Calculated properties

Task: estimate the DFT (LDA) result for TiAg2In4 (P4/mmm).
Answer: density of states N(E) averaged over approximately E_F ± 0.2 eV 0.423 states/eV per atom

Q: What does hybrid DFT (HSE06) give for ZrNb2Al (P4/mmm)?
A: The density of states N(E) averaged over approximately E_F ± 0.2 eV is 0.740 states/eV per atom, the arithmetic mean of the Voigt and Reuss shear moduli is 65.66 GPa, the E_Hill is 168.1 GPa, the c11 is 194.8 GPa, the c12 is 108.3 GPa and the c13 is 80.66 GPa.

Q: What does hybrid DFT (HSE06) give for BaIr2Co (R3m)?
A: The density of states N(E) averaged over approximately E_F ± 0.2 eV is 0.351 states/eV per atom, the degree of spin polarisation around E_F is -10.37 % and the highest spin moment of any atom is 2.022 μB.

Q: What does DFT-PBEsol give for WVSi2C4 (P3m1)?
A: The density of states N(E) averaged over approximately E_F ± 0.2 eV is 0.387 states/eV per atom, the arithmetic mean of the Voigt and Reuss shear moduli is 101.3 GPa, the E_Hill is 264.7 GPa, the c11 is 399.9 GPa, the c12 is 132.0 GPa and the c13 is 129.1 GPa.